Simulation summary

* tetragonal GaSr<sub>2</sub>O<sub>3</sub>H (I4mm, No. 107): DD-r2SCANH theoretical band gap 5.78 eV
* rhombohedral Ga<sub>3</sub>Ru<sub>4</sub>Mn (R-3m, No. 166), keeping the MnCo<sub>4</sub>Ga<sub>3</sub> lattice: HSE03 theoretical band gap 0.00 eV
* La4PAsSb2 (P2/m), -1% uniaxial strain along [001]: r2SCAN+D3(BJ)-ATM+SOC theoretical band gap 0.00 eV
* zincite (ZnO): HSE06 theoretical band gap 2.49 eV; vs experimental value: band gap 3.2 eV (wurtzite)
* cubic InSn<sub>3</sub>O (Pm-3m, No. 221), biaxial ε<sub>∥</sub> = -1%, (001) plane: HSE06 theoretical band gap 0.00 eV
* Pt5Cu (P-62m): HSE06 theoretical band gap 0.00 eV
* hexagonal AuCaSb (P6<sub>3</sub>mc, No. 186), uniaxially strained by +1.2% along [1-100]: sX-LDA theoretical band gap 0.00 eV
* Al2CS (P-4m2), at 6 GPa: AK13 theoretical band gap 1.16 eV